* PtAl2 [Fm-3m], (311) slab, outer planes as cut: Al/Pt/Al/Al at depths of 0.0/0.4/0.9/1.8 Å: rev-vdW-DF2 (remark: not checked against measurements; the surface reconstructs far from this termination) surface energy per unit area 1.56 J/m2
* Ag/o-Hf0.5Zr0.5O2/Ag stack in short circuit ((001)-oriented Pca2_1 film, (111)-oriented metal), monodomain ordered-alloy ferroelectric 8 cation layers thick, fcc Ag constrained to its in-plane lattice, abrupt interfaces, polarization with respect to Fm-3m fluorite: TASK on r2SCAN+rVV10 geometries (remark: not checked against measurements) out-of-plane electric field Ez inside the film (negative if antiparallel to P) 1.6 MV/cm
* metal-ferroelectric-metal stack of (001)-oriented P4mm PbTiO3 and Pt(001) electrodes at zero bias, 17 cation planes thick, ending in TiO2, fcc Pt strained to fit the film, abrupt single-domain model, with Nb in place of all the outermost cations at its top interface, polarized toward the top interface: LDA on r2SCAN+rVV10 geometries (remark: the same calculation in HSE06 missed its lab check) n-type SBH (polarization away from the interface) 0.67 eV, electron SBH at the interface on the head side of the polarization vector 0.48 eV, hole Schottky barrier height with polarization pointing away from the interface 0.97 eV, φBp at the interface where P points from the film into the electrode 1.15 eV
* paired La_Zr and V_O at the 180° DW on (010) in o-ZrO2 (Pca2_1), DW with no tetragonal-mode reversal or polar-layer shift, charge state +1, complex at (0, 0, 0) and (-0.25, -0.25, 0.25) of the nonpolar parent, 3-coordinate O site, 54 Å² of DW per complex: r2SCAN+rVV10 (remark: the defect changes its form as the wall passes) minimum bond length at La in the minimum-energy configuration at the domain wall 2.28 Å, net Bader charge of La at its preferred position at the wall 2.13 e
* the reaction Ru(EtCp)(dmpd)* → Ru(EtCp)* + dmpd* on Ru(0001) precovered with 1.3 (EtCp) per nm², 1.59 nm² cell, dmpd: 2,4-dimethylpentadienyl: optB88-vdW//rev-vdW-DF2 (remark: the same calculation in rev-vdW-DF2 missed its lab check on clean surfaces' barriers; only an estimate, as no saddle converged) activation energy from the adsorbed reactant 2.18 eV, transition-state level on the energy profile, with the gas-phase reactant as zero 0.88 eV
* HfO2:Sc (6.25 cat%) in the monoclinic P21/c phase with compensating V_O on 1.56% of sites, fully relaxed, single Hf30Sc2O63 SQS: DFT-HSE06 (remark: not checked against measurements) direction-averaged optical permittivity 4.23
* amorphous mixed oxide of indium, gallium and zinc in the atomic proportions 10:1:1, O atom (bonded to 3 In at 2.03 to 2.16 Å), defect-free, melt-quenched sample 2: r2SCAN with semicore states (remark: such values missed their lab check; a learned potential made the glass) ¹⁷O quadrupolar coupling constant C_Q 5.11 MHz
* amorphous mixed oxide of indium, gallium and zinc in the atomic proportions 1:3:6, O atom (bonded to 1 Ga and 3 Zn; 3.28 Å from the defect) at interstitial H (charge -1; as a hydroxyl; nearest metals Zn at 2.4 Å, Zn at 2.5 Å, Ga at 2.8 Å, Ga at 2.9 Å and Zn at 2.9 Å): DFT-r2SCAN (remark: such values missed their lab check; a learned potential made the glass; it may ionize in a larger cell; metals trap two of the electrons, and in HSE06 such forms are almost never as stable as charge +1) ¹⁷O quadrupolar coupling constant C_Q 2.51 MHz, electric-field-gradient (EFG) asymmetry η 0.87
* In-Zn-O in the amorphous phase (In:Zn at. ratio 1:3), Zn atom (bonded to 4 O; to 5 O without the defect; 3.30 Å from the defect) at interstitial H (charge -1; as a hydroxyl; nearest metals Zn at 2.4 Å, Zn at 2.5 Å, Zn at 2.6 Å, Zn at 2.6 Å and Zn at 2.7 Å): DFT-r2SCAN (remark: such values missed their lab check; a learned potential made the glass; it may ionize in a larger cell; metals trap two of the electrons, and in HSE06 such forms are almost never as stable as charge +1; the sign means little, as η is near 1) electric quadrupole interaction constant C_Q(⁶⁷Zn) 10.7 MHz, electric-field-gradient (EFG) asymmetry η 0.98
* Al3Hf [I4/mmm], D0_22 structure: RPBE + defect scattering theory (remark: not checked against measurements; this defect holds the excess only below a site fraction of about 9e-06 at 400 °C; a host atom left its site as it relaxed; another form has nearly the same energy) dilute-limit defect resistivity per 1 at.% Al excess, compensated by interstitial Al (Al_i) 22.7 μΩ·cm
* free-standing (001) slab of polar orthorhombic (Pca21) HfO2 with 4 cation layers, bulk polarization along c, 1×2 supercell, transfer of 1 O²⁻ per 52 Å² cell to the positive termination from the negative one, polarity assigned as cleaved: PBEsol on r2SCAN+rVV10 geometries (remark: not checked against measurements; the film left that phase as it relaxed, and what it became depends on the search) slab energy in excess of the bulk crystal divided by the total area of both surfaces 1.620 J/m2, total energy relative to the bulk m-phase (P21/c) 722.2 meV per cation, E_vac at the face with positive polarisation charge referenced to E_vac at the face with negative polarisation charge 0.28 eV
* LaAlO3 perovskite, R-3c phase, (111) film, biaxial strain of +2%: HSE06 on r2SCAN+rVV10 geometries (remark: not checked against measurements) calculated E_gap 5.40 eV
* B-doped wurtzite AlN with B on 25% of cation sites, confined to alternate (0001) planes, Al36B12N48 periodic cell, no epitaxial constraint, relaxed lattice: r2SCAN+rVV10 (remark: not checked against measurements) unit-cell dimension a 3.009 Å, lattice parameter c 4.762 Å
* ZrO2:Gd (Pca2₁, 6.25% cation-site substitution, 1.56% of O sites vacant for charge balance), zero stress, one Zr30Gd2O63 SQS supercell, coherent switching, oxygen moving across the cation planes, Pbcm pathway: DFT (LDA) (remark: the same calculation in r2SCAN+rVV10 missed its lab check; real films switch at far lower fields) Ec (intrinsic, max. path slope, forward) 16.7 MV/cm, backward-switching intrinsic Ec, from the steepest gradient of the energy–polarization path 14.6 MV/cm
* bare MgO(100), C atom (bonded to 3 H and C) of intact adsorbed acetic acid, coverage 0.71 per nm²: HSE06 ΔSCF on r2SCAN+rVV10 geometries (remark: not checked against measurements; at best metastable, as a reacted form is lower) C 1s binding energy shift relative to C bonded to 3 H and C in gas-phase AcOH -0.63 eV
* W-site-doped 2H-WSe2 (P63/mmc) with an atomic ratio Nb/(W + Nb) of 2% (3.2×10²⁰ cm⁻³), ordered uncharged dopants in a bulk layered crystal, r2SCAN+rVV10-optimized lattice of the undoped material, spin-orbit effects ignored: r2SCAN on r2SCAN+rVV10 geometries (remark: the same calculation in HSE06 missed its lab check; the sampled k-points may miss some valleys) optical effective mass m*_opt of the dopant-free host with as many holes and a uniform neutralizing background 0.858 m₀, unscreened plasma energy of the undoped host at the same hole concentration with a jellium background 0.720 eV
* InGaZnO4 [P2/m], Al–H defect pair (Al_Ga–H_i), Ga and Zn ordered in rows, charge +1, atom: Zn with 5 O at 1.93 to 2.25 Å, 2.2 Å from the defect: DFT-r2SCAN ground-state Bader charge of Zn 1.33 e, change in Zn Bader charge relative to the perfect crystal 0.00 e
* sandwich of non-crystalline SiO2 between molybdenum (110) slabs enriched in oxygen by 1.8 atoms per nm², model's 48 Mo atoms bonded to 14 Mo in the electrode in a stack: PBEsol on r2SCAN geometries (remark: atoms' shifts narrowly missed their lab check; one small model of the interface; the stack has a lower, rebuilt form) mean initial-state Mo 3d BE shift vs. the mean BE inside the electrode -0.01 eV, minimum Mo 3d initial-state CLS with respect to the average line position in the electrode interior -0.10 eV, highest initial-state Mo 3d chemical shift referenced to the mean peak position inside the electrode 0.06 eV
* theta-Al2O3, Si–vacancy defect pair (Si_Al–V_O), lowest-energy configuration for each charge state: DFT-HSE06 (remark: not checked against measurements) formation enthalpy change ΔHf of the defect (q = +1, EF = E_VBM) at -1.5% hydrostatic volumetric strain -66 meV, formation enthalpy change ΔHf of the defect (q = +1, EF = E_VBM) at +1.5% hydrostatic volumetric strain 57 meV, formation enthalpy change of the defect in charge state +1 with -2% equibiaxial strain in the (001) plane, Fermi energy at the valence-band edge -157 meV, formation enthalpy change of the defect in charge state +1 with +2% equibiaxial strain in the (001) plane, Fermi energy at the valence-band edge 107 meV, formation energy relative to the unstrained crystal at -1% strain under [100] uniaxial stress, charge +1, Fermi energy at the valence band edge 50 meV, formation energy relative to the unstrained crystal at +1% strain under [100] uniaxial stress, charge +1, Fermi energy at the valence band edge -60 meV
* amorphous mixed oxide of indium, gallium and zinc in the atomic proportions 1:2:1, O atom (bonded to 1 Ga and 3 Zn at 1.91 to 2.10 Å), defect-free, melt-quenched sample 2: r2SCAN with semicore states (remark: such values missed their lab check; a learned potential made the glass) ¹⁷O quadrupolar coupling constant C_Q -3.95 MHz
* amorphous In-Ga-Zn oxide (In:Ga:Zn = 5:1:6), O atom (bonded to 2 In and 2 Zn; 3.14 Å from the defect) at an O vacancy (charge +2; the missing O was bonded to 2 In and 2 Zn; nearest metals Zn at 2.0 Å, Zn at 2.4 Å, In at 2.4 Å, In at 2.7 Å and Zn at 3.0 Å): LAK on r2SCAN geometries (remark: such values missed their lab check; a learned potential made the glass) ¹⁷O quadrupolar coupling constant C_Q -3.43 MHz
* hydrogen-terminated Ge(001)-2×1 surface, in-plane strain +1.5% (positive = tensile), reaction H* + H* → H2(g) (recombinative desorption) at neighbouring atoms of two dimers in one row (Ge-H and Ge-H), in-plane supercell area 2.64 nm²: r2SCAN+rVV10 zero-point vibrational energy correction to the barrier height -0.10 eV, zero-point vibrational contribution to the energy of reaction to the separated products -0.13 eV
* a-MoO3 with 4.1 OH/nm² (Mo native oxide model), pyridine adsorbed, cell footprint 1.46 nm², gas pressure set to 10 Pa: transition-state theory on r2SCAN+rVV10 (remark: not checked against measurements; one patch of a glass that a learned potential made) common logarithm of the fraction of sites occupied by the intact molecule at equilibrium at 250 °C, disregarding reactions -5.7
* gas-phase reaction AlH2F → AlH + HF: PBE0-D3(BJ) transition-state imaginary wavenumber (magnitude) 1276 1/cm, Al···H separation in the TS structure for the bond undergoing scission 1.733 Å, Al···F separation in the TS structure for the bond undergoing scission 1.928 Å, transition-state F-H bond length (bond being formed) 1.186 Å